Simulation summary

Ge2SeTe (Pmc2_1, no. 26), 2D sheet, number of layers: 1; rev-vdW-DF2; valence band maximum below the vacuum level 4.50 eV
AgInTe2 (R3m), (11-20) surface, 7.0 Å film; DFT-PBE; conduction band minimum below the vacuum level 4.48 eV
antimony selenoiodide (SbSeI) (Pnma, no. 62), sulfur atom occupying a selenium lattice site, 1 in every 8 substituted; PET-OMat-S+D3(BJ) (machine-learned potential); substitution energy E_sub -0.17 eV
Y6Sc6In3SiN14 (Cm, no. 8); DFT-PBEsol (remark: doubtful: the moment doesn't fit the electron count, so bands are partly filled on this k-mesh); maximum local spin moment 0.159 μB
Sn3SSe5 (R3, no. 146), 2D sheet, number of layers: 1; PET-MAD-S 1.6+D3(BJ) (machine-learned potential); cleavage energy E_cl 0.30 J m-2
zinc-blende GaAs (F-43m), (110) surface, 8.0 Å film; rev-vdW-DF2 (remark: doubtful: it includes the strain energy of another functional's geometry); γ_surf 0.73 J m-2 [experiment: surface energy 0.73 J/m² (single crystal, (110) face, indentation bend fracture)]
copper (Cu), (110) thin film, roughly 10 angstroms thick; DFT-PBEsol; cell length a 2.517 Å; cell parameter along the b axis 3.559 Å; nearest-neighbor distance averaged over all atoms 2.474 Å; thickness excluding van der Waals radii 8.697 Å
FeNiB2 (Pmn2_1, no. 31); RPBE (remark: doubtful); mean density of states in a window of roughly ±0.2 eV centred on E_F 0.374 states/eV per atom
TiAl2GaO6 (R3, no. 146); RPBE (remark: doubtful); mean density of states in a window of roughly ±0.4 eV centred on E_F 0.314 states/eV per atom; spin polarisation in the vicinity of the Fermi level 98.91 %
Ir2Cu (101) (I4/mcm, no. 140), d_slab = 7.1 Å; RPBE; mean density of states in a window of roughly ±0.2 eV centred on E_F 1.088 states/eV per atom
PbSiGe2 (P-4m2); DFT-PBEsol; cell length a 4.146 Å; unit-cell parameter c 6.014 Å; calculated density 6.114 g/cc; nearest-neighbor distance averaged over all atoms 2.508 Å; average distance between Ge and its 4 nearest neighbours 2.566 Å
ScGaN2 (11-20) (P3m1, no. 156), d_slab = 10.1 Å; DFT-r2SCAN; nearest-neighbor distance averaged over all atoms 1.951 Å; slab thickness d between the centres of the outermost atoms 8.676 Å; min. internuclear distance 1.859 Å